Calculations on KLa₂MnO₅ [Immm] (magnetic moments in a 120° spiral) with DFT-HSE06 yield a magnetic moment per atom of 0.00 Bohr magnetons per atom.
Calculations on HgCoC₄N₄Se₄ [I4̄] ((001) biaxial strain, ε = +0.8%) with HISS yield a magnetic moment per atom of 0.21 Bohr magnetons per atom.
With DFT-PBEsol, we obtain for CoPd₂Zn [P4mm] a magnetic moment per atom of 0.47 Bohr magnetons per atom.
Calculations on Fe₅Co₂ [C2/m] with DFT-PBEsol yield a magnetic moment per atom of 2.27 Bohr magnetons per atom.
With DFT-PBEsol, we obtain for Ta₂Mn₃Al [P4/mmm] a magnetic moment per atom of 0.28 Bohr magnetons per atom.
Calculations on L21 MnFe₂Si ((001) biaxial strain, ε = -1%) with DFT-r2SCAN yield a magnetic moment per atom of 1.59 Bohr magnetons per atom. Measurements on unstrained MnFe2Si (L2_1, Fm-3m) find a saturation moment per atom of 0.6 μB (5 K, bulk, prepared at 900 C).
Calculations on β-CeZnPO with DFT-PBEsol yield a magnetic moment per atom of 0.25 Bohr magnetons per atom.
Calculations on CsCl-type CoSi ((001) biaxial strain, ε = -3%) with WC yield a magnetic moment per atom of 0.23 Bohr magnetons per atom.
Calculations on Pb₂CrWO₆ [Fm3̄m] with rMS-RPBEl yield a magnetic moment per atom of 0.20 Bohr magnetons per atom.
Calculations on Mn₂PtAl₃ [Pmmm] (up-up-down-down spin configuration) with DFT-HSE06 yield a magnetic moment per atom of 0.00 Bohr magnetons per atom.
With DFT-r2SCAN, we obtain for Co₃AsO₈ [R3̄m] (20 GPa) a magnetic moment per atom of 0.17 Bohr magnetons per atom.
Calculations on rutile VO₂ (udud magnetic order) with DFT-PBEsol yield a magnetic moment per atom of 0.00 Bohr magnetons per atom.
Calculations on Li₂BaCrO₄ [I4̄2m] (udud magnetic order) with DFT-r2SCAN yield a magnetic moment per atom of 0.00 Bohr magnetons per atom.
With SCAN+rVV10, we obtain for RbReF6 [Fm-3m] a magnetic moment per atom of 0.25 Bohr magnetons per atom.
With DFT-r2SCAN, we obtain for MnAuLi [I4mm] (moments aligned in the same direction) a magnetic moment per atom of 1.41 Bohr magnetons per atom.
With DFT (LDA), we obtain for NpB₆ [P4/mmm] a magnetic moment per atom of 0.00 Bohr magnetons per atom.
With SOGGA, we obtain for CoNiPt₂ [P6̄m2] a magnetic moment per atom of 0.82 Bohr magnetons per atom.
With WC, we obtain for PbVS₃ [Cmc2₁] a magnetic moment per atom of 0.18 Bohr magnetons per atom.
Calculations on PuCl₃ [P6₃/m] with SCAN+rVV10 yield a magnetic moment per atom of 1.25 Bohr magnetons per atom.
Calculations on CrAlF₆ [P4/mmm] (uud spin arrangement) with WC yield a magnetic moment per atom of 0.12 Bohr magnetons per atom.
With r2SCAN+D3(BJ)-ATM, we obtain for perovskite ScVO₃ (+1% [010] uniaxial strain, lateral dimensions fixed) a magnetic moment per atom of 0.40 Bohr magnetons per atom.
Calculations on Mn₆SiGeC₂ [I4̄2m] ((001) biaxial strain, ε = +3%) with DFT-HSE06 (remark: doubtful: it relaxed to a cell whose proportions differ from the given one's by over 8%) yield a magnetic moment per atom of 2.42 Bohr magnetons per atom.
Calculations on Fe2Pt3Ni7 [C2/m] with SOGGA yield a magnetic moment per atom of 0.97 Bohr magnetons per atom.
Calculations on Mn5Fe6Si [Immm] with DFT-r2SCAN yield a magnetic moment per atom of 1.88 Bohr magnetons per atom.
With DFT-PBEsol, we obtain for Mn3CuAl4 [Pmmm] a magnetic moment per atom of 0.64 Bohr magnetons per atom.
With HSE12s, we obtain for Pt₃Mn₄ [R3] (5 GPa) (remark: not the ground state) a magnetic moment per atom of 2.65 Bohr magnetons per atom.
Calculations on Ti₆Fe₂Co₃Ir [I4mm] ((110) plane strained biaxially by -4.5%, remaining dimensions unchanged) with DFT-r2SCAN yield a magnetic moment per atom of 0.30 Bohr magnetons per atom.
Calculations on Mn₃Fe₃Pt₂Ni₂ [P4mm] (6 GPa) with optB88-vdW yield a magnetic moment per atom of 1.74 Bohr magnetons per atom.
With WC, we obtain for Cu₂CoSiTe₄ [I4̄2m] (remark: not the ground state) a magnetic moment per atom of 0.31 Bohr magnetons per atom.
Calculations on Sr₄Co₅Pd₃Sn₂Ge₆ [Fmm2] with DFT-PBEsol (remark: doubtful) yield a magnetic moment per atom of 0.08 Bohr magnetons per atom.
With DFT-r2SCAN, we obtain for MnIrCoSn [F4̄3m] (uniaxial strain ∥ [110]: +2%) a magnetic moment per atom of 1.27 Bohr magnetons per atom.
With DFT-PBEsol, we obtain for FeCoNi3 [R3m] (at 4 GPa) a magnetic moment per atom of 1.18 Bohr magnetons per atom.